DFT results

* Sc2NSe (space group R-3m): DFT-r2SCAN abs(C_Q) for N 0.112 MHz, highest zero-field quadrupole resonance frequency of the N nuclei 0.084 MHz, electric field gradient (EFG) V_zz at selenium nuclei 8.04 ×10²¹ V/m², asymmetry parameter η of the Se EFG tensor 0.00